| Formula | Symmetry | Case | Functional | Remark | Result |
|---|---|---|---|---|---|
| ordered LuTa₀.₅Nb₀.₅O₄ | P2, monoclinic | neutral vacant Lu site (site 2 of 2), 24-site supercell | DFT-PBE | - | cell spin magnetic moment 2.999 μB; largest single-site spin moment (m_max) 0.561 μB |
| wurtzite aluminum nitride | - | neutral vacant N site, 36-site supercell | DFT-PBEsol | - | cell spin magnetic moment 1 μB; largest single-site spin moment (m_max) 0.022 μB |
| boron thiophosphate | I222, orthorhombic | neutral vacant B site, +2.4% biaxial strain in the (001) plane, 36-atom supercell | DFT (LDA) | doubtful: the moment doesn't fit the electron count, so bands are partly filled on this k-mesh | cell spin magnetic moment 2.849 μB; largest single-site spin moment (m_max) 0.544 μB |
| ordered Hf₀.₆Zr₀.₄S₀.₆Se₁.₄ | P3m1, trigonal | substitutional Br impurity at the S site (site 3 of 3), sublattice concentration 1/9 | optB88-vdW | doubtful: the moment doesn't fit the electron count, so bands are partly filled on this k-mesh | cell spin magnetic moment 0.536 μB; largest single-site spin moment (m_max) 0.088 μB |
| hexagonal gadolinium oxide | P-3m1, trigonal | substitutional N impurity at the O site (4-fold site), 16.7% N substitution | DFT (LDA) | - | cell spin magnetic moment 27 μB; largest single-site spin moment (m_max) 6.776 μB |
| manganese titanate-II | - | substitutional Bi impurity at the Ti site, sublattice concentration 1/8 | DFT-r2SCAN | - | cell spin magnetic moment 1 μB; largest single-site spin moment (m_max) 4.387 μB |
| HfSnO4 | Cmmm | N substituting for O (next to 2 Hf and 1 Sn), under -0.8% of biaxial strain in the (010) plane ({110} on the underlying tetragonal axes), 6.25% N | DFT-PBEsol | - | cell spin magnetic moment 1 μB; largest single-site spin moment (m_max) 0.507 μB |
| LaSO | Cmce, orthorhombic | substitutional N impurity at the S site, 25% N substitution | DFT (LDA) | doubtful: the moment doesn't fit the electron count, so bands are partly filled on this k-mesh | cell spin magnetic moment 0.851 μB; largest single-site spin moment (m_max) 0.292 μB |
| Al₂NP | P3m1, trigonal | substitutional C impurity at the N site (site 1 of 3), sublattice concentration 1/9 | DFT (LDA) | doubtful | cell spin magnetic moment 0.399 μB; largest single-site spin moment (m_max) 0.046 μB |
| TiSiC2 | R3m | B substituting for C (next to 1 Si and 3 Ti), 1 in 14 | DFT-r2SCAN | doubtful | cell spin magnetic moment 1 μB |
| PtTi₂Ba₄O₁₀ | Cmce, orthorhombic | substitutional Nb impurity at the Ti site, sublattice concentration 1/4 | DFT-PBE | - | cell spin magnetic moment 1 μB; largest single-site spin moment (m_max) 0.389 μB |
| TaLi₅O₅ | C2/m, monoclinic | neutral vacant Li site (site 1 of 3), 33-site supercell | DFT-r2SCAN | - | cell spin magnetic moment 1 μB; largest single-site spin moment (m_max) 0.132 μB |